First-principles data

Formula; Symmetry; Method; Enthalpy of formation [eV/atom]; measured
hexagonal TlSb; No. 186; DFT-r2SCAN; 0.1; -
tetragonal LiPrTe; No. 129; DFT-r2SCAN; -1.1; -
monoclinic LuO(OH); No. 11; DFT-HSE06; -2.7; -
monoclinic TlInTe; No. 14; r2SCAN+rVV10; -0.3; -
cubic BiNiSe; No. 216; r2SCAN+rVV10; 0.0; -
tetragonal NbFe3Ni12; No. 123; DFT-r2SCAN; -0.1; -
orthorhombic Sr2Cu5Al5; No. 38; DFT-r2SCAN; -0.3; -
tetragonal LaPd2GeSb; No. 129; r2SCAN+rVV10; -0.9; -
orthorhombic Cs2Te2; No. 55; HSEsol; -1.0; -
β-CaB4O7; -; DFT-HSE06; -2.7; CaB4O7 (P21/c): formation enthalpy = -798.3 kcal/mol (298 K, crystalline)
tetragonal Mn3Co4Ge; No. 139; DFT-r2SCAN; -0.1; -
RhBe; Pm-3m; DFT-PBEsol; -0.6; -